* orthorhombic Br4GeK2 (space group Fdd2, #43): r²SCAN+rVV10 me* 1.80 m0